Ti<sub>3</sub>Nb<sub>2</sub>B<sub>6</sub> (Cmmm, no. 65), P<sub>i</sub> by r2SCAN (remark: with one B atom pushed out of its site) → effective volume of one added phosphorus atom 13.0 Å³